DFT results

ZrMn4In in F-43m, spins up-up-down-down by GGA-PBEsol => unit-cell parameter a 6.904 Å, mass per unit volume 8.596 g cm⁻³, mean distance to the closest neighbouring atom 2.553 Å
Pb5CdSn2Se8 in Cm by r²SCAN => unit-cell parameter a 28.10 Å, lattice constant b 4.302 Å, c-axis length 7.494 Å, mass per unit volume 7.424 g cm⁻³, mean distance to the closest neighbouring atom 2.957 Å, conventional-cell β 94.93 °
MnCo2Pb in Fm-3m by GGA-PBEsol => unit-cell parameter a 6.003 Å, mass per unit volume 11.67 g cm⁻³, mean distance to the closest neighbouring atom 2.599 Å, minimum first-shell distance around Co 2.599 Å, maximum distance from Co to its first-shell neighbors 2.599 Å
HfCu4Zn in F-43m by GGA-PBEsol => unit-cell parameter a 6.819 Å, mass per unit volume 10.44 g cm⁻³, mean distance to the closest neighbouring atom 2.545 Å
K2AcBiSe4 in P2/m by HSE => unit-cell parameter a 7.647 Å, lattice constant b 4.429 Å, c-axis length 8.127 Å, mass per unit volume 5.277 g cm⁻³, mean distance to the closest neighbouring atom 3.095 Å, conventional-cell β 108.3 °
Ba4TiRuO8 in Cmmm, uniaxial strain ∥ [010]: -0.5% by HSE => unit-cell parameter a 5.701 Å, lattice constant b 13.12 Å, c-axis length 5.698 Å, mass per unit volume 6.440 g cm⁻³, mean distance to the closest neighbouring atom 2.187 Å, minimum first-shell distance around Ba 2.724 Å
WTa3Te8 in P-6m2 by r²SCAN+rVV10 => unit-cell parameter a 3.652 Å, c-axis length 28.25 Å, mass per unit volume 8.893 g cm⁻³, mean distance to the closest neighbouring atom 2.780 Å, minimum first-shell distance around W 2.747 Å, maximum distance from W to its first-shell neighbors 2.747 Å
Cu2ZnGeSTe3 in Amm2, at a pressure of 6 GPa by r²SCAN => unit-cell parameter a 8.154 Å, lattice constant b 8.034 Å, c-axis length 11.19 Å, mass per unit volume 6.160 g cm⁻³, mean distance to the closest neighbouring atom 2.339 Å, minimum first-shell distance around S 2.198 Å
W2Pt4Ni3 in C2/m, -1.2% uniaxial strain along [100] by r²SCAN => unit-cell parameter a 8.508 Å, lattice constant b 3.808 Å, c-axis length 7.990 Å, mass per unit volume 17.91 g cm⁻³, mean distance to the closest neighbouring atom 2.590 Å, minimum first-shell distance around Pt 2.569 Å
Sr5TaSb3O15 in P3m1 by r²SCAN => unit-cell parameter a 5.664 Å, c-axis length 11.54 Å, mass per unit volume 6.342 g cm⁻³, mean distance to the closest neighbouring atom 2.057 Å
yttrium sesquicarbide in I-43d, at a pressure of 8 GPa by r²SCAN => unit-cell parameter a 8.089 Å, mass per unit volume 5.367 g cm⁻³, mean distance to the closest neighbouring atom 1.784 Å, minimum first-shell distance around Y 2.464 Å, maximum distance from Y to its first-shell neighbors 2.771 Å, volumetric change -5.502 % [observed: Y2C3 (Pu2C3 type, I-43d): density 5.09 g/cm³ (X-ray density; prepared at 70 kbar, 1300 C, X-ray diffraction); Y2C3 (Pu2C3 type, I-43d) at ambient pressure: a = 8.198 Å (polycrystal, 298 K, powder X-ray diffraction)]
Ta2WMo6 in C2/m, -1% uniaxial strain along [001] by r²SCAN => unit-cell parameter a 13.18 Å, lattice constant b 4.501 Å, c-axis length 5.227 Å, mass per unit volume 12.89 g cm⁻³, mean distance to the closest neighbouring atom 2.729 Å, minimum first-shell distance around Mo 2.719 Å